At the r2SCAN+rVV10 level, Ag2SbAsTe4 (P2/m) shows an avg. Bader charge (Ag) of 0.18 e, an avg. Bader charge (Sb) of 0.59 e, an avg. Bader charge (As) of 0.19 e and an avg. Bader charge (Te) of -0.28 e. At the r²SCAN level, HfTi3Si4 (Pm) shows an avg. Bader charge (Hf) of 1.36 e, an avg. Bader charge (Ti) of 1.25 e and an avg. Bader charge (Si) of -1.28 e. According to r²SCAN, the Y-Ag-Ga compound Y3Ag4Ga2 (C2/m) has an avg. Bader charge (Y) of 1.70 e, an avg. Bader charge (Ag) of -0.97 e and an avg. Bader charge (Ga) of -0.62 e. According to r²SCAN, zirconium copper carbide (Zr3Cu3C) (Fd-3m) has an avg. Bader charge (Zr) of 1.50 e, an avg. Bader charge (Cu) of -0.75 e and an avg. Bader charge (C) of -2.28 e. At the r2SCAN+rVV10 level, BaAuSbSe3 (P21/m) shows an avg. Bader charge (Ba) of 1.43 e, an avg. Bader charge (Au) of -0.08 e, an avg. Bader charge (Sb) of 1.10 e and an avg. Bader charge (Se) of -0.82 e. According to r²SCAN, molybdenum manganese phosphide (Mo2Mn6P3) (Pmmn) has an avg. Bader charge (Mo) of 0.60 e, an avg. Bader charge (Mn) of 0.42 e and an avg. Bader charge (P) of -1.24 e. According to r²SCAN, Sc5Cu (C2/m) has an avg. Bader charge (Cu) of -2.30 e. At the r²SCAN level, the Ca-La-Pd-Ga compound CaLa2Pd4Ga2 (C2/m) shows an avg. Bader charge (Ca) of 1.43 e, an avg. Bader charge (La) of 1.40 e, an avg. Bader charge (Pd) of -1.01 e and an avg. Bader charge (Ga) of -0.09 e. At the r2SCAN+rVV10 level, Fr5HBr4 (I4/mmm) shows an avg. Bader charge (Fr) of 0.83 e, an avg. Bader charge (H) of -0.78 e and an avg. Bader charge (Br) of -0.84 e. At the r²SCAN level, GdMoO4Br (P-1) shows an avg. Bader charge (Gd) of 2.23 e, an avg. Bader charge (Mo) of 2.76 e, an avg. Bader charge (O) of -1.08 e and an avg. Bader charge (Br) of -0.69 e. According to r2SCAN+rVV10, niobium tungsten selenide (Nb3WSe8) (Cm) has an avg. Bader charge (Nb) of 1.53 e, an avg. Bader charge (W) of 1.14 e and an avg. Bader charge (Se) of -0.72 e. At the r²SCAN level, magnesium palladium phosphide (Mg3Pd7P4) (C2/m) shows an avg. Bader charge (Mg) of 1.67 e, an avg. Bader charge (Pd) of -0.42 e and an avg. Bader charge (P) of -0.52 e. At the r2SCAN+U+rVV10 level, CsCuMn2Cl8 (P-3) shows an avg. Bader charge (Cs) of 0.88 e, an avg. Bader charge (Cu) of 1.11 e, an avg. Bader charge (Mn) of 1.45 e and an avg. Bader charge (Cl) of -0.61 e. According to r2SCAN+rVV10, C11H14O5 (P21) has an avg. Bader charge (C) of 0.35 e, an avg. Bader charge (H) of 0.14 e and an avg. Bader charge (O) of -1.18 e. According to r2SCAN+rVV10, silver iodide (AgI2) (P-1) has an avg. Bader charge (Ag) of 0.34 e and an avg. Bader charge (I) of -0.17 e. At the r²SCAN level, manganese nickel phosphide (MnNiP) (P21/m) shows an avg. Bader charge (Mn) of 0.93 e, an avg. Bader charge (Ni) of -0.01 e and an avg. Bader charge (P) of -0.92 e. At the r²SCAN level, calcium tantalum nitride (Ca2TaN3) (Cmce) shows an avg. Bader charge (Ca) of 1.50 e, an avg. Bader charge (Ta) of 2.33 e and an avg. Bader charge (N) of -1.78 e. At the r²SCAN level, manganese nitride (Mn12N5) (P-31m) shows an avg. Bader charge (Mn) of 0.68 e and an avg. Bader charge (N) of -1.63 e. At the r2SCAN+rVV10 level, C19H19NO (Cc) shows an avg. Bader charge (C) of 0.10 e, an avg. Bader charge (H) of 0.03 e, an avg. Bader charge (O) of -1.16 e and an avg. Bader charge (N) of -1.29 e. At the r2SCAN+rVV10 level, GdUH2I4 (P-6m2) shows an avg. Bader charge (Gd) of 1.83 e, an avg. Bader charge (U) of 1.78 e, an avg. Bader charge (H) of -0.62 e and an avg. Bader charge (I) of -0.59 e. According to r²SCAN, thallium copper protactinium sulfide (TlCuPaS4) (P21/m) has an avg. Bader charge (Tl) of 0.69 e, an avg. Bader charge (Cu) of 0.52 e, an avg. Bader charge (Pa) of 2.30 e and an avg. Bader charge (S) of -0.88 e. At the r2SCAN+rVV10 level, GaGeS (R-3m) shows an avg. Bader charge (Ga) of 0.99 e, an avg. Bader charge (Ge) of -0.10 e and an avg. Bader charge (S) of -0.89 e. According to r²SCAN, CsErP4O12 (P21/c) has an avg. Bader charge (Cs) of 0.91 e, an avg. Bader charge (Er) of 2.38 e, an avg. Bader charge (P) of 3.87 e and an avg. Bader charge (O) of -1.56 e. At the r²SCAN level, Hf3S4 (Cmmm) shows an avg. Bader charge (Hf) of 1.89 e and an avg. Bader charge (S) of -1.42 e.